Simulation summary

Formula & Case & Theory & Remark & Result \\
\hline
cleavage of SiHCl$_3$* into SiCl$_3$* + H* on a CoSi$_2$(111) slab terminated by Si and pre-covered by 0.7 iPr-dad per nm² & 1.49 nm² cell, iPr-dad: 1,4-diisopropyl-1,4-diazabutadiene & harmonic transition-state theory on RPBE//rev-vdW-DF2 & DFT didn't follow the whole path; may be too fast, as any rise to the separated fragments isn't counted; the reactant is unbound in this method, so this means little & log10 of the forward rate constant in s⁻¹ (200 °C) 4.4; log10 of the forward rate constant in s⁻¹ (300 °C) 5.7; log10 of the forward rate constant in s⁻¹ (400 °C) 6.7 \\
reaction RuO(cymene)* → Ru(cymene)* + O* on Ru(10-11) & cymene: p-cymene & harmonic transition-state theory on rev-vdW-DF2 & this method missed its lab check on barriers; an adsorbate's ring lies on the surface, and has nearly left its metal & log10 of the forward rate constant in s⁻¹ (200 °C) 9.2; log10 of the forward rate constant in s⁻¹ (300 °C) 9.9; log10 of the forward rate constant in s⁻¹ (400 °C) 10.4 \\
CH$_3$CHC* → CH$_2$CHC* + H* on the Si-terminated Mo$_5$Si$_3$(110) surface & - & harmonic transition-state theory on RPBE//rev-vdW-DF2 & - & log10 of the forward rate constant in s⁻¹ (200 °C) 1.9; log10 of the forward rate constant in s⁻¹ (300 °C) 3.8; log10 of the forward rate constant in s⁻¹ (400 °C) 5.2; log10 of the backward rate constant in s⁻¹ (300 °C, per site at unit coverages) 4.7 \\
AlCl2I* dissociating to AlCl2* + I* on Al/Cu-terminated θ-CuAl2(101) & - & harmonic transition-state theory on r2SCAN+rVV10//rev-vdW-DF2 & the same calculation in rev-vdW-DF2 missed its lab check on barriers & log10 of the forward rate constant in s⁻¹ (200 °C) 11.3; log10 of the forward rate constant in s⁻¹ (300 °C) 11.5; log10 of the forward rate constant in s⁻¹ (400 °C) 11.6; log10 of the backward rate constant in s⁻¹ (300 °C, per site at unit coverages) 9.8; log10 of the reaction probability per collision from the gas (300 °C) 0.0 \\